Simulation summary

Compound & Case & Method & Remark & Lowest-energy removal cost among the sites examined, any ligands taken off the surface [eV] \\
\hline
initially unpassivated RuAl(110) with hydrogen adsorbed to an areal density of 8.0 atoms/nm² & removal of one surface atom as Ru(g), 1.00 nm² cell & RPBE//r2SCAN+rVV10 & not checked against measurements; an upper bound; r2SCAN+rVV10's magnetism here may be an artefact & 6.72 \\